Computed values

Within r²SCAN, the thallium niobium oxide Tl4Nb2O7 (P-3m1, #164) is found to have a V/N of 20.5 Å³ per atom.